- monoclinic SnTi$_{4}$ [P2$_{1}$/m, monoclinic], temperature: 300: Boltzmann equation in PET-OMat, on a structure that the potential relaxed and DFT didn't (remark: without scattering by electrons or spins; metallic, and in good metals electrons carry most of the heat; the lattice part leaves out scattering by electrons, so may be too high) BTE-calculated LTC along the b axis at 300 K using a machine-learning force field (MLFF) 4.73 W/m-K, lattice thermal conductivity along [001] at 300 K obtained by solving the BTE with MLIP force constants 4.09 W/m-K